First-principles data

1. Ti3Ni2(110) surface [P4/mmm, #123], 4.2 Å film: r2SCAN meta-GGA nearest-neighbor distance averaged over all atoms 2.407 Å, separation of the film's two opposite outermost atomic planes 2.260 Å, min. internuclear distance 2.365 Å
2. Ru4Ir4Co, (100) surface slab, about 8 Å thick (on the ordered crystal's own axes), with Pt for the outermost Ir: DFT (PBEsol) nearest-neighbor distance averaged over all atoms 2.577 Å, vertical distance between the top and bottom atoms 6.528 Å, separation between a replacement atom and the closest atom in the rest of the thin film 2.604 Å